HSE06 predicts that substitutional nitrogen (N_O) near the interface in an amorphous Al2O3-on-InGa3Zn2O8 stack, both layers amorphous (d_int = 6.3 Å (in a-InGa3Zn2O8, from interface #1)) (remark: one site in one model; the glass itself may hold the carrier; includes a wider rearrangement of the stack; an unsure charge correction; this method missed its lab check) has a defect level (+4/-1) above E_V of a-InGa3Zn2O8 of 2.79 eV. r2SCAN gives polar orthorhombic (Pca21) ZrO2 with Sn on 6.25% of the cation sites ((001)-oriented film at -2% biaxial strain, single Zr30Sn2O64 special quasirandom structure) (remark: not checked against measurements) a cell length a of 5.191 Å, a b-axis lattice parameter of 4.966 Å and a cell parameter c of 5.160 Å. optB88-vdW//rev-vdW-DF2 predicts that H loss from adsorbed CH3CH2OH to give CH3CHOH* and H* on Ir(111) after preadsorption of 1.9 C5H5 per nm² (1.61 nm² surface supercell) (remark: the same calculation in rev-vdW-DF2 missed its lab check on clean surfaces' barriers; the layer has a lower arrangement that the search missed; any barrier to entering the layer is left out) has a TS energy vs. gas-phase reactant of 0.04 eV. HSE06 predicts that a substitutional Ga atom complexed with a substitutional S atom (Ga_{Ge}–S_{Ge}) in diamond-cubic germanium (space group Fd-3m, #227) (total magnetic moment 1 μB for q = 0 and 0 μB for q = -1) (remark: it has rearranged away from the named sites; one vibration describes it poorly; such barriers missed their lab check, and real ones can be far lower) has a classical activation energy for electron capture at charge 0, from the CC diagram of 0.07 eV. B2GP-PLYP-D3(BJ)//ωB97X-D3(BJ) predicts that the gas-phase dissociative ionization e⁻ + CoCp(NCMe) → CoCp + MeCN⁺ + 2 e⁻ (NCMe: acetonitrile) (remark: not checked against measurements; a ground state's spin is unsure; spin-contaminated) has a minimum energy thermochemically required for the reaction at 0 K of 12.99 eV. rev-vdW-DF2 gives the reaction RhF6* → RhF5* + F* on Rh(111) precovered with 9.9 F per nm² (1.01 nm² cell) (remark: this method missed its lab check on clean surfaces' barriers; any barrier to entering the layer is left out) a TS energy vs. gas-phase reactant of -1.23 eV. r2SCAN gives Hf at the Σ13 (431)[-111] STGB in bcc Mo (1 solute atom per 1.01 nm²) (remark: not checked against measurements) a solute segregation energy at the fracture surface, lowest-energy site of both surfaces, relative to a substitutional site in bulk Mo (negative means attraction to the surface) of -0.66 eV. r2SCAN gives Sb replacing C (Sb_{C}) in Si2CN4 (silicon carbodiimide nitride) (space group Aea2, #41) a d_NN(Sb–N) at q = +1 of 1.87 Å, a displacement of Sb from the lattice site in charge state +1 of 0.98 Å, a d_NN(Sb–N) at q = 0 of 1.88 Å, a displacement of Sb from the lattice site in charge state 0 of 0.94 Å, a d_NN(Sb–N) at q = -1 of 1.92 Å and a displacement of Sb from the lattice site in charge state -1 of 0.96 Å. HSE06 predicts that interstitial H near the interface of Al2O3 on cation-terminated In0.5Ga0.5As(001) (0.1 Å into the amorphous Al2O3 from interface 1, the upper cation-terminated (001) face of In0.5Ga0.5As against Al2O3, bonded to 1 O at charge +1, bonded to 1 O at charge -1) (remark: one site in one model; one charge is only metastable; the H stays a proton, with its electrons on the stack's own atoms; this method missed its lab check; includes rebonding) has a configuration coordinate displacement ΔQ for the +1/-1 transition of 17.4 amu^½ Å. r2SCAN+rVV10 on rescaled rev-vdW-DF2 geometries gives diffusion of subsurface F toward the Si-terminated ZrSi2(021) surface (axes c < a < b, the most weakly bound atom of an adsorbed layer of 9.8 F atoms/nm² (6 per cell), with the others left on the surface, from its most stable site up to 2.58 Å deep to that on the surface) (remark: not checked against measurements; metastable, as a structure with a displaced host atom lies lower; a whole plane shifted sideways, so it may depend on the slab's size; a lower minimum on the inner side makes the barrier from there higher; the saddle leads to a state with another adatom moved) an E_a (overall, without ZPE) of 1.47 eV. DD-PBE0 on HSE06 geometries predicts that Ti replacing Al (Ti_{Al}) in wurtzite aluminum nitride (charge 0, spin 1/2, about Cs symmetry, nucleus: Al with 4 N at 1.88 to 1.90 Å, 3.03 Å from the atom with the most spin, mean of 2 alike) (remark: the isotropic part lacks core polarization) has an isotropic ²⁷Al HFCC of 16.6 MHz and an axial part b of the aluminum-27 hyperfine interaction (A∥ = A_iso + 2b) of 0.82 MHz. HSE06 on r2SCAN geometries gives an O atom (bonded to 4 In; 2.65 Å from the defect) at interstitial H (charge -1; as H on metal; nearest metals In at 1.8 Å, In at 1.9 Å, In at 2.9 Å, In at 3.0 Å and Ga at 3.7 Å) in indium gallium oxide (amorphous, 2 In per 1 Ga) (remark: such values missed their lab check; a learned potential made the glass; usually not the lowest form at this charge) a C_Q (e²qQ/h) of ¹⁷O of -2.16 MHz.